formula	symmetry	system	functional	remark	result
bare buckled-dimer Ge(100)-p(2×2) + Cl (6.3 nm⁻²)	-	recoil ejection of GeCl from the surface, center-of-mass impulse on GeCl along the outward normal, with its Ge atom 2.03 Å below the highest atom and 3 Ge-Ge bonds to the substrate, cell area 1.28 nm², T = 0 K	r2SCAN molecular dynamics	this method missed its lab check on differences between elements' cohesive energies; the threshold for a recoil of one of its atoms alone could be quite different	threshold recoil energy Eth 6.34 eV; threshold recoil energy normalized to the frozen-atom removal energy 1.32
a free-standing (001) film of 6 cation layers cut from polar orthorhombic (Pca21) Hf0.5Zr0.5O2	-	polar axis c, Hf and Zr in alternate planes, 1×2 cell, with 2 × (OH⁻ added on the positive face and H⁺ added on the negative face), doped with 1 Y for Hf and 1 interstitial H per 53 Å² cell, dopants in the middle layers	r2SCAN+rVV10	not checked against measurements; sensitive to the arrangement of H; the k-mesh can miss a band edge	ionisation energy EI on the P+ side 7.07 eV; ionization energy of the negative polar surface 5.90 eV; electron affinity (EA) on the face with positive polarisation charge 3.17 eV; Eea (negatively polarised face) 2.00 eV; computed band gap (counting any surface states) 3.90 eV
amorphous multicomponent oxide with In, Ga and Zn cations in a mole ratio of 2:3:1	-	Ga atom (bonded to 4 O; 3.66 Å from the defect) at an O vacancy with one H 2.1 Å away (charge -1; as H on metal; the missing O was bonded to 1 In and 2 Ga; the metals nearest to the vacant site are Ga at 1.6 Å, Ga at 1.6 Å, In at 2.3 Å, Ga at 3.5 Å and Ga at 3.8 Å)	r²SCAN	not checked against measurements; a learned potential made the glass; metals trap two of the electrons, and in HSE06 such forms are almost never as stable as charge +1; without the cell's charged background, about 0.2 eV higher per unit of positive charge; with the core hole its sign may differ	Ga 1s binding energy shift in the initial-state approximation, relative to the Ga mean in the pristine film -0.05 eV; initial-state Ga 1s core-level shift (CLS) from the same atom's binding energy in the pristine structure -0.09 eV
InF3(01-12)	-	reaction In* + 3 F* + 2 Htfac(g) → In vacancy + InF(tfac)2(g) + 2 HF(g) (tfac = trifluoroacetylacetonate) at a top In atom (originally bonded to 6 F), 1.17 nm² slab cell	RPBE//r2SCAN+rVV10	r2SCAN+rVV10 missed its lab check on which materials etch	overall energy of reaction per atom etched 2.70 eV
one Br atom on free-standing monolayer 1H-MoS2 with one S vacancy in the upper face	-	-	HSE06-D3(BJ) on r2SCAN+rVV10 geometries	r2SCAN+rVV10 missed the one such barrier measured; bonds of the sheet break open; partly strain, at r2SCAN+rVV10's lattice constant	transition-state energy for permeation relative to the free atom 5.00 eV; transition-state energy for passing through the sheet, relative to ½ Br2 6.15 eV; ETS for crossing the sheet vs an adatom on the pristine sheet 5.74 eV
interstitial O near the interface of SiO2 on the polar faces of GaN	-	5.1 Å into the GaN from interface 2, the N face, (000-1), of GaN against SiO2, bonded to 4 Ga at charge +2, bonded to 3 Ga at charge -2	r²SCAN	one site in one model; the same calculation in HSE06 missed its lab check	(0/-2) charge transition level above the VBM of GaN 2.18 eV
BPSG (Si28B6P4O75 model, Si:B:P = 14:3:2)	-	reaction P-O + HCl → P-Cl + H-O of one molecule with one P-O bond, one site chosen for a low-lying TS, bond length 1.57 Å, attacked P neighbors: 4 O, leaving O neighbors: 1 P + 1 Si, P–O–Si angle: 151°	r2SCAN+rVV10	the glass is a bond-switching model; other bonds change too; the highest of 3 saddles	ZPE(TS) − ZPE(free gas) − ZPE(empty glass) 0.08 eV
H3O⁺-assisted Si–O bond scission by HF in the titanium silicate cluster SiF3-OTi(OH)3 in water	-	reactants plus 3 explicit H2O, preformed etchant complex conc. 1 M, associative mechanism	B3LYP-D4/C-PCM	this method missed its lab check; the metal has fewer neighbors than in many solids, so may react far more easily than its film; the metal may hold too few waters; forms with a further bridge, which can be much lower, were left out	free energy difference at 25 °C between the two points that fix the ωB97M-V barrier (upper minus lower) 29.5 kJ/mol
clean W(110) surface	-	surface W atom (bonded to 10 W, and to 3 C of the adsorbate; level with the adsorbate-free surface's top heavy atom) beside intact adsorbed ZrCp(NMe2)3, adsorbate coverage of 0.88 per nm²	r2SCAN ΔSCF on r2SCAN+rVV10 geometries	its lab check passed, but had no case like this; partly dissociated, with a bond stretched by over 18%	W 4f7/2 binding energy (referenced to the Fermi level, calibrated to one measured line) 31.07 eV; tungsten 4f7/2 core-electron binding energy shift (ΔCEBE) from the same level in the substrate -0.32 eV; initial-state contribution to the W 4f7/2 core-level shift relative to the substrate peak -0.28 eV; relaxation contribution to the W 4f7/2 chemical shift with respect to the substrate peak -0.04 eV
a single Cr adatom on Pt(100)	-	-	GGA-PBEsol	the same calculation in r2SCAN+rVV10 missed its lab check on barriers	adatom migration barrier for hopping in the most favourable direction 1.065 eV; Ea for exchange with a surface atom 0.460 eV
O on C's site with added H near the interface of nitrided SiO2 on the polar faces of 4H-SiC	-	3.3 Å inside 4H-SiC at interface 1 with nitrided SiO2 (Si face, (0001))	TASK	one site in one model; shallow levels aren't counted	trap charge state in equilibrium with EF at Ev of 4H-SiC 1 e; equilibrium charge state at EF = EC in 4H-SiC -1 e
amorphous ternary oxide containing gallium and zinc in a mole ratio of 1 to 1	-	Zn atom (bonded to 4 O; 2.60 Å from the defect) at interstitial H (charge +1; as a hydroxyl; nearest metals Ga at 2.4 Å, Zn at 2.6 Å, Zn at 2.9 Å, Ga at 3.2 Å and Zn at 3.2 Å)	r²SCAN	not checked against measurements; a learned potential made the glass; includes a lasting rearrangement of the glass; without the cell's charged background, about 0.2 eV higher per unit of positive charge; with the core hole its sign may differ	Zn 1s binding energy shift in the initial-state approximation, relative to the Zn mean in the pristine film 0.22 eV; initial-state Zn 1s core-level shift (CLS) from the same atom's binding energy in the pristine structure -0.03 eV
inward hopping of N at the Sc termination of ScSi(010)	-	axes c < a < b, weakest-bound atom of a 10.3 N atoms/nm² adlayer (6 per cell), others kept on the surface, from its most stable surface site to its most stable site within 2.15 Å below the surface	BEEF-vdW on rescaled rev-vdW-DF2 geometries	not checked against measurements	Ea (overall, without ZPE) 1.62 eV
amorphous multicomponent oxide with In, Ga and Zn cations in a mole ratio of 1:3:6	-	O atom (bonded to 1 In, 2 Ga and 1 Zn; 3.18 Å from the defect) at two interstitial H from a split H2 (charge 0; as one H on metal and a hydroxyl; the metals nearest to either H are Zn at 1.7 Å, Zn at 1.8 Å, Ga at 2.3 Å, Zn at 2.5 Å and In at 2.7 Å)	r²SCAN	not checked against measurements; a learned potential made the glass; with the core hole its sign may differ	O 1s binding energy shift in the initial-state approximation, relative to the O mean in the pristine film 0.45 eV; initial-state O 1s core-level shift (CLS) from the same atom's binding energy in the pristine structure 0.26 eV
tungstenite (tungsten disulfide)	P63/mmc, #194	W vacancy (V_W), spin magnetic moments of 0 and 1 μB in charge states 0 and -1, respectively	HSE	such energies were too low in their lab check	vertical luminescence energy for conduction-band electron capture, initial defect charge 0 1.19 eV; vertical photoionisation energy for electron release from charge state -1 1.36 eV; vertical emission energy for recombination of a valence band hole with the defect in charge state -1 0.16 eV; vertical excitation energy from the VBM to the defect level, initial charge state 0 0.32 eV
gas-phase reaction NiCl2 + HI → NiClI + HCl	-	-	CCSD(T)//ωB97X-D3(BJ)	the same calculation in ωB97M-V missed its lab check on transition metals' reaction enthalpies	reaction enthalpy ΔHr (298 K) -18.5 kJ/mol
monoclinic hafnium oxide	P21/c, #14	Sr at the Hf position neighboring Si at the Hf position (Sr_Hf–Si_Hf), charge -1, spin 1/2, about C1 symmetry, nucleus: O with 1 O at 2.08 Å and 3 Hf at 2.10 to 2.16 Å, with the most spin	DD-PBE0 on HSE06 geometries	this charge is never the stable one	a_iso(¹⁷O) -76.1 MHz; A_dip(¹⁷O) (A∥ = A_iso + 2A_dip) -82.6 MHz; ¹⁷O quadrupole coupling constant -6.85 MHz; Voronoi spin population of the atom 0.500 electrons
HfZrO4	Pc	La on Hf's site, net spin 3 μB at charge +2 and 2 μB at charge +1	HISS	the same atoms are lower as another defect; the spin is unsure; the host also self-traps holes; such barriers missed their lab check, and real ones can be far lower	classical thermal barrier for hole capture from the 1D configuration-coordinate model, starting charge state +1 0.03 eV; Marcus barrier for valence-band hole capture by the +1 charge state 0.03 eV
clean RuAl(110) slab	-	C atom (bonded to H and 2 C, and to Ru of the surface; one of 4 alike) of intact adsorbed MgCp2, adsorbate coverage of 1.00 per nm²	RPBE ΔSCF on r2SCAN+rVV10 geometries	not checked against measurements; partly dissociated, with a bond stretched by over 18%; at best metastable, as a reacted form is lower	core-level C 1s binding-energy shift (relative to C bonded to H, 2 C and Mg in gaseous MgCp2, after adding the adsorbate-free surface's work function) -1.35 eV
Li/Sc co-doped zinc-blende ZnO (4.17% Li and 4.17% Sc, as fractions of cation sites)	-	fully relaxed, single Zn44Li2Sc2O48 SQS	r2SCAN+rVV10	-	average volume per cation 23.46 Å³
amorphous ternary oxide containing gallium and zinc in a mole ratio of 1 to 2	-	O atom (bonded to 4 Zn; 3.00 Å from the defect) at an O vacancy holding two H (charge +2; as one H on metal and a hydroxyl; the missing O was bonded to 4 Zn; nearest metals Zn at 1.8 Å, Zn at 1.9 Å, Zn at 2.1 Å, Zn at 2.4 Å and Zn at 3.4 Å)	r²SCAN	such values missed their lab check; a learned potential made the glass	¹⁷O NMR quadrupolar coupling parameter C_Q -2.76 MHz; electric-field-gradient (EFG) asymmetry η 0.41
α-cristobalite SiO2(101) with 4.9 single silanols per nm²	-	band of the O-H stretch of weakly hydrogen-bonded OH bonded to Si (the lower in wavenumber of 2 such; 2 modes per cell) at the reacting site after the step Zn-O-H* + HfCl4 → Zn-O-HfCl3* + HCl (earlier: ZnMe2 binds at O-H and loses Me as CH4, then H2O replaces the grafted group's Me with OH, releasing CH4), 1.6 nm² cell	GGA-PBEsol	not checked against measurements; the product may have lower forms; rough, from few k-points	total in-plane IR intensity per cell (both components added) 1100 km/mol
Ru(EtCp)2 adsorbed on bare MgO(100)	-	0.71 intact molecules per nm²	RPBE-D3//r2SCAN+rVV10	not checked against measurements	electronic adsorption energy ΔE_ads, exothermic negative -1.17 eV
monoclinic ZrO2	P21/c	As on O's site, on the O site with 4 Zr neighbours at a mean 2.21 Å, net spin 1 μB at charge +4 and 0 μB at charge +3	HSE	it has rearranged away from the named sites; one charge is never the lowest (negative U); such values missed their lab check	emission bandwidth at 0 K for electron capture by a center of charge +4 0.50 eV
aluminum nitride	-	Hg at the Al position (Hg_Al), charge +1, spin 1, about Cs symmetry, nucleus: Al with 4 N at 1.87 to 1.89 Å, 1.89 Å from the atom with the most spin, mean of 2 alike	r2SCAN on HSE06 geometries	-	Voronoi spin population of the atom -0.002 electrons
the aqueous cleavage of the Si-O bond of Si(OSiH3)3-OSiH3 (a cluster model of SiO2) by water (helped by NH3)	-	3 further explicit waters, etchant at 1 mol/L, associative path	ωB97M-V/SMD//B3LYP-D4	this method missed its lab check	Gibbs energy change ΔG for forming the prereaction complex from the separated reactants at 25 °C 37.3 kJ/mol; Gibbs energy of activation for TS1 measured from the separated reactants (Si-O formation and H transfer, 25 °C) 67.1 kJ/mol; ΔG of the adduct intermediate with respect to the separate reactants at 25 °C 31.7 kJ/mol; ΔG_TS2 relative to the free reactants (Si-O breaking, T = 25 °C) 69.4 kJ/mol; relative Gibbs energy of the post-reaction complex (25 °C, separated reactants as zero) 20.2 kJ/mol
polar orthorhombic (Pca21) ZrO2 with Sn on 6.25% of the cation sites	-	(001) film at +2% biaxial strain, one quasi-random Zr30Sn2O64 cell, single domain, axis 1 the long one and 3 along the polarization as counted from fluorite	r2SCAN+rVV10	not checked against measurements	piezoelectric coefficient e33 -2.43 C m⁻²; piezoelectric coefficient e31 -3.44 C m⁻²; piezoelectric coefficient e32 -2.33 C m⁻²; piezoelectric coefficient e15 -0.57 C m⁻²; piezoelectric coefficient e24 0.53 C m⁻²
reaction TiF4* → TiF3* + F* on Al-terminated γ-TiAl(110) precovered with 6.6 C2H5 per nm²	-	slab cell with a surface area of 1.37 nm²	harmonic transition-state theory on optB88-vdW//rev-vdW-DF2	the same calculation in rev-vdW-DF2 missed its lab check on clean surfaces' barriers; the surface itself rearranges; the layer rearranges into a higher form than its reference, and a lower one may exist; may include a further rebuilding of the surface; may be too fast, as any rise to the separated fragments isn't counted	log10 of the forward rate coefficient in s⁻¹ at 200 °C 11.1; log10 of the forward rate coefficient in s⁻¹ at 300 °C 11.4; log10 of the forward rate coefficient in s⁻¹ at 400 °C 11.6
bare Ir(111) surface	-	ordered monolayer of the phosphonic acid C6H6F9O3P (R-PO(OH)2 → RPO3H* + ½ H2, R = 1H,1H,2H,2H-perfluorohexyl), 2-molecule cell, 3.14 molecules/nm²	rev-vdW-DF2	this kind of calculation missed its lab check	film thickness from the topmost atom of the uncoated substrate to the topmost atom of the monolayer, ignoring hydrogen 9.5 Å
gaseous IrFCl	-	name: chlorofluoroiridium	G0W0@ωB97X-D3(BJ)//ωB97X-D3(BJ)	not checked against measurements	binding energy of occupied level 7, counted from the highest, with levels of like energy grouped 13.2 eV; binding energy of occupied level 8, counted from the highest, with levels of like energy grouped 13.8 eV; binding energy of occupied level 9, counted from the highest, with levels of like energy grouped 13.9 eV; binding energy of occupied level 10, counted from the highest, with levels of like energy grouped 14.6 eV; binding energy of occupied level 11, counted from the highest, with levels of like energy grouped 15.9 eV; binding energy of occupied level 12, counted from the highest, with levels of like energy grouped 16.6 eV
reaction Ru(Me-amd)2(CO)2(g) + 4 (CH3)2NNH2(g) → Ru(s) + 4 CH3NCH2(g) + 8 HCN(g) + 2 CO(g) + 11 H2(g)	-	Me-amd: N,N'-dimethylacetamidinate	rev-vdW-DF2	this method missed its lab check, putting depositions too far uphill	Gibbs free energy of reaction at 200 °C and 1 bar partial pressure of each gas 0.03 eV
vacant Si site near the interface between a SiO2 overlayer and Si0.75Ge0.25(110) constrained to the in-plane lattice of Si	-	at a depth of 0.8 Å in the Si0.75Ge0.25 from interface 2, with 1 O + 3 Si as nearest neighbors	r²SCAN	one site in one model; includes a wider rearrangement of the stack; not converged with the cell's size; the same calculation in HSE06 missed its lab check	effective correlation energy U (negative for negative-U behavior), charge state -1 0.56 eV